Simulation summary

F-43m CuI(110) on P213 ZrOS(110) by r2SCAN+rVV10 => work of separation 0.843 J/m², shortest distance across 2.20 Å, interface dipole 0.0194 eV
FeGe on AlGaAs2(001) by r2SCAN with HSE06 band edges (remark: this method failed a lab check: a barrier's change between two contacts on one III–V crystal; this method failed a lab check: a barrier's change between two nitrides or other such compounds on Si or Ge) => electron barrier 0.953 eV, hole barrier 0.786 eV
P21/m Nb2Se3(10-1) on Fm-3m NaF(100) by r2SCAN+rVV10 => shortest distance across 2.23 Å, interface dipole 1.11 eV
Bi2S3(100) on top of LaOF(101), lattice match 2 by r2SCAN+rVV10 => work of separation 0.418 J/m², shortest distance across 2.31 Å, interface dipole 0.587 eV
F-43m ZnSe(111)A on R-3m SrUO4(01-12) by r2SCAN+rVV10 with HSE06 band edges => valence offset (film less substrate) 2.33 eV, conduction offset (film less substrate) 1.31 eV
Ca(111)/CaMg2Bi2(0001) interface by r2SCAN+rVV10 with HSE06 band edges (remark: this method failed a lab check: a barrier's change between two metals on one substrate) => electron barrier 0.488 eV
Al(111)/BaZnO2(0001) interface, lattice match 2 by r2SCAN+rVV10 with HSE06 band edges (remark: this method failed a lab check: a barrier's change between two metals on one substrate) => electron barrier 0.393 eV, hole barrier 3.59 eV
NbB(001)/Ba2ZrO4(001) interface by r2SCAN+rVV10 with HSE06 band edges (remark: this method failed a lab check: a barrier's change between two metals on one substrate) => electron barrier 0.207 eV, hole barrier 4.40 eV
Imma BaAg2(011) on Fd-3m Pd13Te3(111) by r2SCAN+rVV10 => work of separation 2.34 J/m², shortest distance across 2.63 Å, contact potential -2.39 eV
P63/mmc Ti(0001) on R-3c CaCO3(0001) by r2SCAN+rVV10 with HSE06 band edges (remark: this method failed a lab check: a barrier's change between two metals on one substrate) => electron barrier 1.81 eV, hole barrier 5.33 eV
Fe3Co7 (space group C2/m), (201) surface by r²SCAN => surface energy 2.7 J/m²
Ti3SiC2(0001) on top of Ca2Si(001) by r2SCAN+rVV10 (remark: this method failed a lab check: work of separation) => work of separation 1.87 J/m²
Au(110) on top of BaZnF4(010) by r2SCAN+rVV10 => shortest distance across 2.46 Å, interface dipole 0.945 eV
AlInAs2(001) [zincblende (100)] grown on CuScO2(11-20) by r2SCAN+rVV10 with HSE06 band edges => valence offset (film less substrate) 1.56 eV, conduction offset (film less substrate) -0.693 eV
CaO(100) on top of BeSe(110), lattice match 2 by r2SCAN+rVV10 => work of separation 0.273 J/m², shortest distance across 3.17 Å, interface dipole -0.0864 eV
Cmcm TiSi2(010) on Ia-3d Gd3Ga5O12(110) by r2SCAN+rVV10 (remark: this method failed a lab check: work of separation) => work of separation 2.58 J/m²
CdSnAs2(101) grown on CaMg2N2(0001) by r2SCAN+rVV10 with HSE06 band edges => valence offset (film less substrate) 0.899 eV
K(110)/BaWO4(112) interface by r2SCAN+rVV10 with HSE06 band edges (remark: this method failed a lab check: a barrier's change between two metals on one substrate) => electron barrier 0.416 eV, hole barrier 5.80 eV
Pd(111) on top of IrGe(011) by r2SCAN+rVV10 => work of separation 3.27 J/m², shortest distance across 2.29 Å, contact potential 0.519 eV
AlNbO4(20-1) on top of Na2O(110) by r2SCAN+rVV10 => work of separation 1.55 J/m², shortest distance across 1.81 Å, interface dipole -0.773 eV
Al-terminated LiAlO2(101) with a Pb(111) overlayer by r2SCAN+rVV10 with HSE06 band edges => electron barrier 2.79 eV
PdCoO2(0001) on top of InGaZnO4(11-20) by r2SCAN+rVV10 => shortest distance across 2.06 Å, interface dipole -0.0113 eV
BaSrTi2O6(100) [perovskite (110)] grown on HoNiSb(110) by r2SCAN+rVV10 with HSE06 band edges (remark: 4f levels left out) => valence offset (film less substrate) -3.14 eV, conduction offset (film less substrate) -0.252 eV
F-43m ZnSe(110) on Im-3 IrP3(110) by r2SCAN+rVV10 with HSE06 band edges => valence offset (film less substrate) -1.57 eV, conduction offset (film less substrate) 0.0743 eV
Se(10-10) on top of BiNbO4(110) by r2SCAN+rVV10 => work of separation 0.296 J/m², shortest distance across 2.51 Å, interface dipole 0.275 eV
Ca2Al2O5(010) grown on SiO2(001) (P41212) by r2SCAN+rVV10 with HSE06 band edges => valence offset (film less substrate) 2.24 eV, conduction offset (film less substrate) -0.0260 eV
TbHg(110)/YNbO4(010) interface by r2SCAN+rVV10 with HSE06 band edges (remark: this method failed a lab check: a barrier's change between two metals on one substrate; 4f levels left out) => electron barrier 0.407 eV, hole barrier 4.78 eV
HfSe3(001) grown on Si(110), lattice match 3 by r2SCAN+rVV10 with HSE06 band edges => valence offset (film less substrate) -0.308 eV, conduction offset (film less substrate) -0.598 eV
Pb2CoLa6 (space group Fm-3m) by r²SCAN => energy of formation -0.5 eV per atom
P63/mmc Mg(10-10) on Pbcn Mo2C(010) by r2SCAN+rVV10 => work of separation 3.07 J/m², shortest distance across 2.10 Å
baddeleyite-structured HfO2(−111) with a Re(0001) overlayer by r2SCAN+rVV10 => spacing 1.43 Å
TiN(100) on top of ZnGa2Te4(100) by r2SCAN+rVV10 (remark: this method failed a lab check: work of separation) => work of separation 0.571 J/m²